Relaxed structures from a DFT study of Sn on Zn's site at the threading mixed (a+c) dislocation in ZnO (P63mc)

They can include metastable forms and reference structures, such as a clean host or a free molecule. Learned potentials proposed many of the starting structures, and made any amorphous part.

The defect in the dipole's cell (O336SnZn335), relaxed in r2SCAN:
672
Lattice="19.4025 -19.5811 2.2742 19.1206 19.5811 -3.3933 0 0 10.4225" pbc="T T T"
O 21.914 9.302 -1.956
O 17.141 12.087 -1.973
O 23.576 12.128 -1.98
O 20.378 12.098 -1.911
O 15.777 14.962 -1.939
Zn 28.363 7.5 -1.772
O 18.983 14.901 -1.802
O 22.181 14.926 -1.803
Zn 13.844 10.254 -1.64
Zn 26.74 10.26 -1.611
O 17.704 17.731 -1.579
O 20.904 17.724 -1.587
Zn 15.42 7.338 -1.502
Zn 26.886 4.749 -1.378
Zn 25.163 7.491 -1.429
Zn 17.04 10.195 -1.401
Zn 23.529 10.264 -1.382
Zn 15.504 13.063 -1.424
Zn 25.2 13.067 -1.396
Zn 18.701 7.411 -1.304
Zn 21.956 7.459 -1.281
Zn 20.295 10.224 -1.317
Zn 18.748 13.01 -1.275
Zn 21.984 13.043 -1.268
Zn 23.729 4.693 -1.16
Zn 28.886 2.091 -1.058
Zn 20.513 4.665 -1.112
Zn 17.377 15.824 -1.138
Zn 20.579 15.832 -1.101
Zn 35.731 0.886 -0.974
Zn 32.515 1.256 -0.943
Zn 22.54 1.907 -0.858
Zn 25.72 1.942 -0.943
Zn 19.314 18.629 -0.866
Zn 19.348 1.905 -0.835
O 32.968 4.838 -0.676
Zn 24.481 -0.881 -0.567
Zn 27.62 -0.8 -0.628
O 8.457 1.946 -0.51
O 11.655 1.89 -0.532
Zn 34.605 3.745 -0.434
O 7.218 4.703 -0.281
Zn 13.01 0.562 -0.219
Sn 30.29 -3.502 -0.069
O 10.553 4.622 -0.119
O 9.024 7.458 -0.077
Zn 3.652 0.922 0.041
Zn 6.853 0.938 0.02
Zn 10.032 0.883 0.003
O 29.842 4.821 0.013
Zn 28.406 -6.403 0.112
Zn 17.029 -3.742 0.14
O 10.683 10.268 0.071
O 12.309 7.369 0.186
O 28.257 7.56 0.194
Zn 5.585 3.735 0.253
Zn 8.835 3.717 0.314
Zn 31.587 4.194 0.393
O 13.958 4.397 0.357
Zn 7.357 6.536 0.442
O 13.91 10.218 0.355
O 26.666 10.31 0.357
Zn 12.126 3.573 0.52
O 15.486 7.326 0.496
O 25.124 7.494 0.539
O 12.355 -4.722 0.641
O 26.855 4.719 0.59
Zn 10.593 6.465 0.616
Zn 29.93 6.683 0.621
O 17.078 10.209 0.588
O 23.495 10.289 0.591
O 15.55 13.085 0.574
O 25.137 13.125 0.577
Zn 15.585 -6.572 0.683
Zn 31.698 -6.446 0.653
O 33.929 -1.705 0.671
O 18.728 7.396 0.682
O 21.954 7.449 0.695
O 20.297 10.24 0.663
O 18.757 13.049 0.71
O 21.956 13.086 0.71
O 10.754 -7.485 0.804
O 30.79 -1.495 0.808
O 17.252 4.538 0.775
O 23.738 4.657 0.814
Zn 12.231 9.266 0.816
Zn 28.338 9.408 0.819
O 17.386 15.884 0.848
O 32.001 -4.513 0.948
O 29.026 1.971 0.927
O 20.532 4.623 0.872
Zn 13.826 6.317 0.95
O 20.555 15.891 0.879
Zn 14.056 -3.911 1.045
O 35.746 1.015 1.01
O 32.479 1.207 1.046
O 25.786 1.879 1.041
Zn 33.694 -3.592 1.089
O 19.371 1.831 1.15
O 22.577 1.855 1.125
Zn 28.488 3.853 1.141
Zn 26.778 6.609 1.079
Zn 15.437 9.215 1.105
Zn 25.134 9.359 1.132
Zn 13.904 12.066 1.054
O 19.274 18.696 1.111
O 7.605 -7.463 1.191
Zn 12.433 -6.583 1.222
O 9.311 -4.685 1.215
O 16.163 1.719 1.177
Zn 17.119 12.075 1.24
Zn 17.092 6.454 1.264
Zn 23.585 6.547 1.318
Zn 18.682 9.283 1.268
Zn 21.926 9.325 1.281
Zn 20.369 12.094 1.322
Zn 23.586 12.133 1.26
Zn 10.827 -9.335 1.403
O 24.517 -0.936 1.413
O 27.682 -0.859 1.356
Zn 35.55 -0.907 1.435
Zn 15.579 3.623 1.357
Zn 20.356 6.521 1.376
Zn 15.754 14.891 1.366
Zn 18.967 14.871 1.442
Zn 22.168 14.905 1.436
O 6.225 -4.632 1.479
O 11.332 -1.944 1.516
O 14.917 -1.378 1.545
O 18.111 -1.017 1.545
O 21.323 -0.954 1.468
Zn 32.421 -0.767 1.534
Zn 18.901 3.723 1.549
Zn 25.359 3.758 1.456
O 34.502 3.824 1.521
Zn 22.159 3.74 1.564
Zn 17.679 17.672 1.647
Zn 20.881 17.685 1.648
Zn 9.263 -6.568 1.708
O 23.298 -3.744 1.739
O 26.487 -3.74 1.739
O 8.177 -1.816 1.663
O 12.966 0.592 1.736
Zn 27.451 1.052 1.739
Zn 10.959 -3.833 1.767
O 20.112 -3.753 1.84
O 29.551 -3.67 1.789
O 4.983 -1.826 1.762
Zn 24.207 0.965 1.822
Zn 30.776 1.84 1.822
Zn 34.173 1.901 1.798
Zn 17.82 0.908 1.917
Zn 20.992 0.95 1.876
O 20.131 -14.895 2.044
O 23.351 -14.887 1.965
O 21.895 -6.549 2.016
O 25.131 -6.547 1.983
O 3.677 0.97 2.022
O 6.882 0.992 1.998
O 10.051 0.961 1.975
O 21.895 -12.12 2.116
O 25.139 -12.108 2.085
O 23.561 -9.334 2.093
O 26.818 -9.334 2.14
O 28.398 -6.563 2.103
O 16.959 -3.877 2.1
Zn 7.843 -3.705 2.097
Zn 26.131 -1.834 2.115
Zn 29.26 -1.762 2.08
Zn 14.851 0.634 2.1
O 20.339 -9.346 2.206
O 18.695 -6.587 2.218
Zn 4.662 -3.713 2.245
Zn 22.943 -1.846 2.172
O 5.609 3.786 2.237
O 31.386 3.752 2.222
O 16.98 -14.836 2.255
O 18.693 -12.097 2.292
Zn 19.755 -1.854 2.254
Zn 13.048 -1.449 2.339
Zn 9.835 -0.963 2.349
O 8.878 3.788 2.304
Zn 19.841 -18.693 2.36
Zn 16.58 -1.968 2.365
Zn 6.602 -0.911 2.439
O 7.382 6.581 2.425
O 17.128 -9.319 2.483
Zn 28.084 -4.65 2.519
Zn 21.736 -4.649 2.504
Zn 24.907 -4.639 2.459
Zn 3.388 -0.928 2.495
O 12.21 3.681 2.524
Zn 21.765 -15.88 2.556
O 15.515 -12.048 2.624
O 15.494 -6.54 2.647
Zn 33.1 4.653 2.609
O 10.636 6.507 2.604
O 29.862 6.557 2.585
Zn 18.583 -15.91 2.677
Zn 23.53 -13.061 2.685
Zn 25.186 -10.248 2.737
Zn 23.526 -7.45 2.661
Zn 26.746 -7.441 2.702
O 31.718 -6.592 2.661
Zn 18.622 -4.69 2.698
Zn 11.734 1.748 2.689
Zn 2.077 1.859 2.748
Zn 5.286 1.89 2.716
Zn 8.495 1.883 2.722
Zn 20.324 -13.082 2.782
Zn 21.978 -10.27 2.773
Zn 28.424 -10.249 2.847
Zn 20.348 -7.474 2.787
O 12.274 9.283 2.817
O 28.27 9.335 2.784
O 13.929 -9.297 2.909
O 13.851 -3.656 2.9
Zn 7.237 4.68 2.946
Zn 17.161 -13.046 3.034
Zn 18.784 -10.259 2.966
Zn 29.974 -7.417 2.97
Zn 31.978 -4.639 3.01
O 13.881 6.324 2.954
O 26.712 6.527 3.048
O 13.894 12.161 3.043
O 12.323 -12.036 3.116
Zn 17.172 -7.458 3.089
O 33.68 -3.545 3.083
O 28.386 3.711 3.111
Zn 10.534 4.585 3.094
Zn 9.001 7.471 3.148
O 15.456 9.234 3.1
O 25.093 9.32 3.101
O 12.341 -6.497 3.191
Zn 15.505 -4.653 3.197
O 17.129 12.098 3.231
O 23.572 12.129 3.231
Zn 15.612 -10.219 3.32
Zn 30.043 4.748 3.289
O 17.119 6.427 3.252
O 23.547 6.489 3.291
O 18.691 9.273 3.251
O 21.911 9.302 3.256
Zn 10.643 10.313 3.306
O 20.369 12.104 3.302
O 10.74 -9.269 3.37
O 35.52 -0.824 3.411
O 15.645 3.547 3.363
O 25.297 3.668 3.429
O 20.35 6.479 3.355
Zn 12.241 7.374 3.392
Zn 28.363 7.504 3.446
O 18.937 14.912 3.426
O 22.164 14.929 3.413
O 15.661 14.969 3.353
Zn 14.03 -12.925 3.485
O 32.414 -0.634 3.488
O 18.909 3.659 3.538
O 22.127 3.668 3.545
Zn 13.841 4.404 3.54
Zn 14.013 -7.454 3.557
Zn 13.821 10.254 3.603
Zn 26.738 10.261 3.602
O 17.672 17.728 3.631
O 20.889 17.722 3.629
O 9.174 -6.493 3.676
O 10.814 -3.696 3.73
O 27.352 0.934 3.719
O 30.611 1.339 3.699
Zn 15.417 7.34 3.716
Zn 12.418 -10.192 3.771
O 24.134 0.873 3.803
O 34.208 2.067 3.774
Zn 26.896 4.742 3.829
Zn 25.165 7.488 3.782
Zn 17.037 10.202 3.811
Zn 23.528 10.264 3.83
Zn 15.49 13.046 3.818
Zn 25.197 13.066 3.817
Zn 12.521 -4.664 3.892
Zn 33.883 -1.804 3.935
O 17.777 0.835 3.893
O 20.943 0.87 3.855
Zn 18.701 7.413 3.909
Zn 21.959 7.458 3.932
Zn 20.293 10.227 3.897
Zn 18.737 13.012 3.943
Zn 21.979 13.043 3.946
O 29.289 -1.865 4.046
Zn 17.213 4.599 3.987
Zn 10.851 -7.436 4.052
O 7.751 -3.623 4.068
O 26.095 -1.92 4.097
O 14.772 0.58 4.06
Zn 20.517 4.664 4.1
Zn 23.738 4.686 4.051
Zn 17.305 15.826 4.08
Zn 20.553 15.83 4.113
O 4.604 -3.647 4.221
O 19.703 -1.933 4.232
O 22.897 -1.921 4.151
Zn 32.546 1.227 4.246
Zn 28.881 2.086 4.164
O 19.858 -18.628 4.342
O 16.582 -2.099 4.341
O 12.961 -1.314 4.301
O 9.743 -0.869 4.335
Zn 35.761 0.928 4.256
Zn 25.735 1.922 4.27
Zn 19.29 18.623 4.342
Zn 7.645 -7.444 4.439
O 24.923 -4.675 4.442
O 6.529 -0.834 4.419
Zn 30.648 -0.565 4.388
Zn 16.149 1.857 4.389
Zn 19.352 1.903 4.377
Zn 22.549 1.901 4.354
O 21.771 -15.828 4.535
Zn 9.343 -4.711 4.465
O 21.687 -4.696 4.479
O 28.223 -4.633 4.505
O 3.334 -0.862 4.473
O 32.899 4.752 4.55
O 23.5 -7.457 4.638
Zn 24.508 -0.892 4.645
Zn 27.656 -0.833 4.573
O 18.561 -15.835 4.652
O 23.532 -13.021 4.662
O 21.95 -10.252 4.746
O 25.197 -10.22 4.716
O 26.772 -7.423 4.689
O 18.524 -4.757 4.664
Zn 6.221 -4.65 4.723
Zn 21.313 -0.889 4.697
O 2.034 1.918 4.725
O 5.245 1.948 4.694
O 11.658 1.896 4.681
O 8.46 1.952 4.702
O 20.296 -13.041 4.756
O 28.463 -10.218 4.838
O 20.281 -7.492 4.755
Zn 11.252 -2.067 4.76
Zn 14.89 -1.296 4.78
Zn 18.1 -0.908 4.769
Zn 34.586 3.724 4.786
O 18.721 -10.259 4.935
Zn 8.141 -1.866 4.895
O 7.223 4.715 4.932
O 17.088 -13.024 5.001
O 30.045 -7.38 4.97
O 31.734 -4.448 4.999
Zn 23.31 -3.683 4.978
Zn 26.549 -3.666 4.976
Zn 29.861 -3.619 5.005
Zn 4.956 -1.861 4.996
Zn 13.012 0.565 4.991
Zn 18.274 -17.735 5.104
O 17.07 -7.508 5.055
O 15.343 -4.767 5.15
Zn 20.125 -3.676 5.078
O 10.555 4.634 5.094
O 9.032 7.488 5.14
Zn 23.393 -14.912 5.2
Zn 25.12 -6.484 5.213
Zn 6.857 0.942 5.232
Zn 10.034 0.887 5.214
O 29.899 4.769 5.245
Zn 20.194 -14.931 5.284
Zn 25.151 -12.097 5.32
O 15.512 -10.269 5.284
Zn 23.573 -9.298 5.331
Zn 21.905 -6.494 5.254
Zn 3.661 0.927 5.254
O 10.699 10.336 5.304
O 13.898 -13.046 5.444
Zn 21.932 -12.12 5.355
Zn 20.374 -9.323 5.449
Zn 26.81 -9.278 5.371
Zn 28.353 -6.424 5.361
Zn 17.027 -3.741 5.353
O 12.309 7.395 5.395
O 28.278 7.539 5.41
Zn 17.055 -14.919 5.497
Zn 18.752 -12.122 5.536
O 13.9 -7.512 5.52
Zn 18.733 -6.536 5.465
Zn 5.589 3.743 5.465
Zn 8.837 3.724 5.526
Zn 31.621 -6.365 5.646
O 13.958 4.411 5.569
O 13.868 10.318 5.592
O 26.672 10.302 5.57
O 12.326 -10.257 5.735
Zn 17.188 -9.339 5.733
Zn 12.127 3.581 5.732
Zn 31.587 3.952 5.666
Zn 7.365 6.551 5.654
O 15.474 7.364 5.711
O 25.125 7.496 5.749
O 26.858 4.724 5.795
Zn 10.596 6.478 5.826
Zn 29.951 6.638 5.833
O 17.066 10.232 5.796
O 23.492 10.291 5.802
O 15.515 13.106 5.799
O 25.135 13.121 5.79
Zn 15.588 -12.124 5.884
Zn 15.583 -6.573 5.896
O 12.351 -4.724 5.853
O 33.844 -1.733 5.922
O 18.723 7.407 5.893
O 21.952 7.453 5.906
O 20.289 10.247 5.875
O 18.734 13.054 5.923
O 21.947 13.087 5.922
O 10.752 -7.486 6.016
O 17.248 4.552 5.986
O 23.738 4.66 6.024
Zn 12.23 9.288 6.037
Zn 28.343 9.392 6.028
Zn 33.364 -3.672 6.08
O 28.959 1.991 6.127
O 20.53 4.627 6.083
O 17.283 15.887 6.058
O 20.515 15.887 6.092
Zn 14.014 -9.347 6.156
O 35.744 1.005 6.241
O 32.556 1.386 6.203
O 25.767 1.881 6.248
Zn 13.824 6.333 6.161
Zn 13.779 12.231 6.203
Zn 14.052 -3.916 6.256
O 30.614 -0.535 6.335
O 22.571 1.855 6.335
Zn 26.78 6.611 6.289
Zn 15.406 9.271 6.303
Zn 25.132 9.361 6.343
O 19.246 18.687 6.32
Zn 12.431 -12.096 6.358
O 7.602 -7.462 6.403
Zn 12.432 -6.585 6.436
O 9.307 -4.685 6.428
O 16.163 1.724 6.388
O 19.369 1.835 6.361
Zn 28.489 3.86 6.363
O 27.635 -0.869 6.527
Zn 17.079 6.474 6.471
Zn 23.584 6.55 6.527
Zn 18.666 9.297 6.477
Zn 21.919 9.331 6.491
Zn 17.081 12.1 6.462
Zn 20.351 12.105 6.533
Zn 23.578 12.136 6.471
Zn 15.559 14.957 6.485
Zn 10.828 -9.336 6.617
O 24.519 -0.943 6.624
Zn 35.511 -0.928 6.646
Zn 15.579 3.63 6.567
Zn 20.351 6.527 6.585
Zn 18.894 14.888 6.638
Zn 22.14 14.91 6.643
O 6.218 -4.631 6.693
O 11.331 -1.945 6.729
O 21.326 -0.956 6.679
Zn 32.489 -0.635 6.75
Zn 25.361 3.761 6.663
O 34.526 3.869 6.741
O 14.92 -1.375 6.759
O 18.114 -1.017 6.756
Zn 18.898 3.729 6.758
Zn 22.158 3.742 6.773
Zn 9.262 -6.569 6.92
O 8.174 -1.817 6.875
O 12.967 0.592 6.946
Zn 27.424 1.034 6.948
Zn 17.647 17.665 6.86
Zn 20.862 17.683 6.854
Zn 10.956 -3.834 6.98
O 23.335 -3.748 6.959
O 26.589 -3.729 6.964
O 29.844 -3.616 6.974
O 4.976 -1.827 6.976
Zn 24.198 0.959 7.03
Zn 30.677 1.483 6.962
Zn 34.209 1.955 7.05
O 18.241 -17.658 7.081
O 20.126 -3.757 7.055
Zn 17.819 0.908 7.127
Zn 20.988 0.949 7.086
O 23.356 -14.878 7.178
O 21.901 -6.549 7.228
O 25.146 -6.536 7.193
Zn 29.31 -1.712 7.168
O 3.676 0.967 7.235
O 6.882 0.991 7.21
O 10.05 0.96 7.186
O 20.133 -14.887 7.256
O 21.897 -12.114 7.328
O 25.147 -12.092 7.3
O 23.567 -9.324 7.307
O 28.421 -6.464 7.348
O 16.965 -3.879 7.312
Zn 7.838 -3.706 7.309
Zn 14.851 0.637 7.312
O 20.337 -9.347 7.418
O 26.834 -9.294 7.355
O 18.693 -6.593 7.431
Zn 22.947 -1.85 7.383
Zn 26.141 -1.831 7.352
O 5.611 3.786 7.448
O 16.957 -14.847 7.463
O 18.682 -12.102 7.503
Zn 4.651 -3.714 7.458
Zn 19.758 -1.857 7.466
Zn 13.049 -1.448 7.548
O 31.397 3.696 7.521
O 8.879 3.787 7.515
Zn 19.857 -18.684 7.573
Zn 16.582 -1.97 7.576
Zn 9.832 -0.964 7.56
O 7.388 6.586 7.636
O 17.116 -9.332 7.698
O 31.674 -6.282 7.667
Zn 21.76 -4.647 7.714
Zn 24.976 -4.623 7.663
Zn 3.378 -0.93 7.706
Zn 6.598 -0.912 7.651
O 12.209 3.68 7.735
Zn 21.768 -15.871 7.767
O 15.484 -12.082 7.845
Zn 28.267 -4.512 7.769
Zn 33.07 4.671 7.798
O 10.639 6.509 7.813
O 29.862 6.552 7.799
Zn 18.582 -15.892 7.89
Zn 23.536 -13.05 7.895
Zn 25.203 -10.226 7.945
Zn 23.541 -7.437 7.875
Zn 26.782 -7.391 7.918
O 15.493 -6.543 7.859
Zn 18.629 -4.693 7.908
Zn 11.733 1.747 7.899
Zn 5.286 1.89 7.926
Zn 8.495 1.883 7.934
Zn 20.324 -13.073 7.993
Zn 21.983 -10.262 7.983
Zn 20.352 -7.473 7.998
Zn 2.076 1.857 7.959
O 12.282 9.281 8.03
O 28.271 9.333 7.993
Zn 28.439 -10.213 8.06
O 13.924 -9.304 8.12
Zn 30.04 -7.322 8.14
Zn 31.418 -4.337 8.104
O 13.852 -3.659 8.11
O 33.34 -3.623 8.125
Zn 17.149 -13.055 8.244
Zn 18.781 -10.262 8.176
Zn 7.239 4.684 8.156
O 13.881 6.322 8.163
O 13.914 12.157 8.207
O 12.319 -12.046 8.321
Zn 17.169 -7.468 8.299
O 28.364 3.712 8.333
Zn 10.535 4.587 8.304
O 26.708 6.53 8.257
O 15.471 9.225 8.295
O 25.095 9.321 8.312
O 12.341 -6.5 8.403
Zn 15.507 -4.655 8.407
Zn 9.008 7.482 8.355
Zn 15.598 -10.245 8.528
Zn 30.037 4.721 8.465
O 17.121 6.425 8.459
O 23.545 6.494 8.501
O 18.695 9.27 8.46
Zn 10.659 10.34 8.5
O 10.743 -9.275 8.583
O 35.463 -0.876 8.615
O 15.644 3.547 8.573
O 25.285 3.682 8.637
O 20.35 6.479 8.565
Zn 12.242 7.375 8.607
Zn 13.991 -13 8.685
O 32.458 -0.591 8.698
O 18.906 3.659 8.747
Zn 13.841 4.403 8.75
Zn 14.012 -7.462 8.769
O 22.122 3.671 8.754
O 9.174 -6.497 8.888
O 10.813 -3.7 8.942
O 27.332 0.967 8.935
O 30.602 1.318 8.937
Zn 12.418 -10.209 8.985
O 24.124 0.882 9.013
O 34.192 2.076 9.03
Zn 12.521 -4.667 9.103
Zn 33.803 -1.894 9.102
O 29.154 -1.762 9.121
O 17.774 0.835 9.103
O 20.938 0.871 9.065
Zn 17.211 4.599 9.196
Zn 10.851 -7.441 9.263
O 7.746 -3.627 9.28
O 26.064 -1.909 9.331
O 14.77 0.58 9.271
O 4.59 -3.651 9.433
O 19.697 -1.934 9.442
O 22.882 -1.923 9.36
O 12.96 -1.316 9.51
O 9.74 -0.873 9.546
Zn 30.628 -0.585 9.474
O 19.858 -18.634 9.555
Zn 7.644 -7.449 9.649
O 24.93 -4.673 9.642
O 16.58 -2.1 9.551
O 6.523 -0.839 9.63
Zn 16.147 1.857 9.6
O 21.774 -15.83 9.746
Zn 9.34 -4.714 9.676
O 21.689 -4.696 9.687
O 3.321 -0.867 9.684
O 28.263 -4.58 9.755
O 18.568 -15.836 9.865
O 23.537 -13.019 9.873
O 25.207 -10.214 9.925
O 23.515 -7.452 9.852
O 26.803 -7.409 9.904
O 18.526 -4.756 9.873
Zn 6.211 -4.651 9.933
Zn 21.304 -0.888 9.909
O 2.022 1.91 9.937
O 5.239 1.941 9.905
O 20.303 -13.04 9.966
O 21.957 -10.25 9.957
O 28.478 -10.202 10.048
O 20.288 -7.488 9.966
Zn 11.251 -2.07 9.97
Zn 14.889 -1.297 9.989
Zn 18.097 -0.907 9.98
O 18.728 -10.251 10.144
Zn 8.136 -1.869 10.106
O 17.102 -13.006 10.209
O 30.147 -7.332 10.159
Zn 23.319 -3.686 10.178
Zn 26.567 -3.667 10.175
Zn 4.946 -1.863 10.206
Zn 18.279 -17.737 10.318
O 17.074 -7.503 10.265
Zn 20.129 -3.677 10.285
Zn 23.396 -14.91 10.41
Zn 25.141 -6.476 10.422
O 15.345 -4.766 10.36
Zn 20.201 -14.929 10.495
Zn 25.156 -12.092 10.528
O 15.517 -10.259 10.492
Zn 23.582 -9.295 10.539
Zn 21.915 -6.492 10.463
O 13.9 -13.026 10.647
Zn 21.939 -12.117 10.566
Zn 26.82 -9.268 10.579
Zn 17.078 -14.894 10.713
Zn 18.763 -12.111 10.747
Zn 20.382 -9.318 10.659
O 13.902 -7.511 10.732
Zn 18.738 -6.534 10.674
Zn 17.193 -9.335 10.94
O 12.327 -10.257 10.95
Zn 15.589 -12.117 11.081
Zn 14.016 -9.347 11.365
Zn 12.428 -12.099 11.57
O 18.216 -17.676 12.294
